TaGe2 in #153, silicon atom occupying a germanium lattice site (Si_Ge), 1/18 substitution by DFT (r2SCAN) → near-Fermi-level density of states (DOS, window half-width ≈ 0.4 eV) 0.300 states/eV per atom
CoMnP6 in #12, neutral vacancy on the phosphorus sublattice (V_P) (site 2 of 4), 32-atom supercell by PBEsol+DMFT → maximum long-time d-shell magnetic moment in the paramagnetic phase 2.636 μB, largest unscreened (instantaneous) d-shell local moment 2.959 μB
Ca2MgPt4Al3 in P-4m2, Zn substituting for Mg, 1 in 4 by DFT (r2SCAN) → near-Fermi-level density of states (DOS, window half-width ≈ 0.4 eV) 0.413 states/eV per atom
NiPt2Co4Fe3 in #99, neutral vacancy on the nickel sublattice (V_Ni), 40-atom supercell, referenced to the pure elements by PET-OMat-S (machine-learned potential) → defect formation energy 1.1 eV